Computed values

[HSE06 hybrid DFT] RbUBr₄ (#15): calculated band gap = 0.6 eV
[r2SCAN meta-GGA] SrAu₂ZnGe (#44): ΔEf = -0.5 eV atom⁻¹
[r2SCAN meta-GGA] Li₂AuVO₂ (#164): Au 5d partial density of states at the Fermi level per eV per Au atom = 0.081, V 3d partial density of states at the Fermi level per eV per V atom = 1.25, O 2p partial density of states at the Fermi level per eV per O atom = 0.12
[r2SCAN meta-GGA] ScTiAg₄ (#123): largest sphere-integrated spin magnetic moment = 0.73 μB